r2SCAN+D3(BJ) run on HfGeO4 [I41/amd] finished: highest Gamma-point phonon wavenumber of the calculated cell = 928.9 cm-1